{"formula": "TaZn8(100) slab", "sg": "I4/mmm", "case": "16.3 Å film", "xc": "WC", "work function [eV]": 4.0}
{"formula": "CaMgAuIn", "sg": "Cmc21", "case": "(010) surface, 10.4 Å film", "xc": "DFT-PBEsol", "work function [eV]": 2.9}
{"formula": "ScPtAg(100) slab", "sg": "P4/nmm", "case": "8.7 Å film", "xc": "DFT-HSE06", "work function [eV]": 3.8}
{"formula": "Mg2La3In(101) slab", "sg": "P4/mmm", "case": "14.8 Å film", "xc": "DFT-r2SCAN", "work function [eV]": 2.9}
{"formula": "Ga2Al(001) slab", "sg": "P4/mmm", "case": "6.1 Å film", "xc": "DFT-r2SCAN", "work function [eV]": 4.6}
{"formula": "FeSb2O6(100) slab", "sg": "P42/mnm", "case": "7.0 Å film", "xc": "N12", "work function [eV]": 5.9}
{"formula": "YPt2Pd3(0001) slab", "sg": "R-3m", "case": "14.0 Å film", "xc": "DFT-HSE06", "work function [eV]": 4.2}
{"formula": "LaAg2Zn2", "case": "slab model of the (100) surface, about 8 Å thick (on the ordered crystal's own axes), with Hg for the outermost Ag", "xc": "HISS", "work function [eV]": 3.7}
{"formula": "Y3Zn2Ga", "case": "slab model of the (110) surface, about 8 Å thick", "xc": "mBEEF", "work function [eV]": 3.7}
{"formula": "ScHfP2(10-10) slab", "sg": "R-3m", "case": "6.4 Å film", "xc": "optB86b-vdW", "work function [eV]": 4.2}
{"formula": "Sr3Au2In7", "sg": "C2/m", "case": "(100) surface, 10.0 Å film", "xc": "DFT-PBEsol", "work function [eV]": 3.5}
{"formula": "NbWS3Se", "case": "Br substituting for Se in a sheet, 1 in 6", "xc": "HSEsol+SOC", "remark": "doubtful", "work function [eV]": 6.1}
{"formula": "Ag4SnSb(110) slab", "sg": "P4/mmm", "case": "7.8 Å film", "xc": "DFT-r2SCAN", "work function [eV]": 4.5}
{"formula": "MoFe2Al(110) slab", "sg": "Fm-3m", "case": "4.1 Å film", "xc": "DFT-r2SCAN", "remark": "not the ground state; doubtful", "work function [eV]": 4.8}
{"formula": "YNbN2(100) slab", "sg": "Pnma", "case": "14.0 Å film", "xc": "vdW-DF3-opt2", "work function [eV]": 4.1}
{"formula": "Pt2NiCu3(100) slab", "sg": "C2/m", "case": "7.8 Å film", "xc": "DFT-HSE06", "work function [eV]": 4.7}
{"formula": "MoSTe", "case": "Re_Mo (8-fold site) in a sheet, 1 in 12", "xc": "DFT-PBEsol", "work function [eV]": 4.0}
{"formula": "La2InGa(110) slab", "sg": "Fm-3m", "case": "8.1 Å film", "xc": "rev-vdW-DF2", "work function [eV]": 3.5}
{"formula": "Au2Ag7Ga2(110) slab", "sg": "C2/m", "case": "13.9 Å film", "xc": "DFT-HSE06", "work function [eV]": 4.3}
{"formula": "Ba2P(001) slab", "sg": "Fd-3m", "case": "16.4 Å film", "xc": "PBEsol+D3(BJ)-ATM", "work function [eV]": 2.3}
{"formula": "Nb5Al3", "case": "slab model of the (101) surface, about 11 Å thick", "xc": "SCAN+rVV10", "work function [eV]": 4.3}
{"formula": "BaZrP2(11-20) slab", "sg": "R-3m", "case": "9.8 Å film", "xc": "r2SCAN+SOC", "work function [eV]": 3.3}
{"formula": "CoPtSi2(001) slab", "sg": "P21", "case": "4.7 Å film", "xc": "DFT-r2SCAN", "work function [eV]": 5.0}
{"formula": "Y2PtSi", "sg": "Amm2", "case": "(010) surface, 9.9 Å film", "xc": "DFT-PBEsol", "work function [eV]": 3.6}
{"formula": "Ir2ZnAl", "case": "slab model of the (110) surface, about 13 Å thick", "xc": "DFT-PBEsol", "work function [eV]": 5.1}
{"formula": "LaYAgZn(110) slab", "sg": "F-43m", "case": "10.3 Å film", "xc": "DFT-r2SCAN", "work function [eV]": 3.1}
{"formula": "HfVSe3Te", "sg": "Cm", "case": "sheet, 1 layer", "xc": "DFT-PBEsol", "remark": "doubtful", "work function [eV]": 5.3}
{"formula": "Cu4Al(0001) slab", "sg": "P-3m1", "case": "20.3 Å film", "xc": "DFT-HSE06", "remark": "doubtful", "work function [eV]": 4.9}
{"formula": "Ti3AlO(110) slab", "sg": "Cmcm", "case": "5.8 Å film", "xc": "WC", "work function [eV]": 3.1}
{"formula": "Hf2VS4Se2", "sg": "C2/m", "case": "2D sheet, 1 layer", "xc": "r2SCAN+rVV10", "work function [eV]": 6.0}
{"formula": "AuZnGe", "sg": "F-43m", "case": "(110) surface, 8.6 Å film", "xc": "DFT-PBEsol", "work function [eV]": 4.6}
{"formula": "BaZn", "sg": "Pm-3m", "case": "(110) surface, 22.6 Å film", "xc": "vdW-DF-cx", "work function [eV]": 1.0}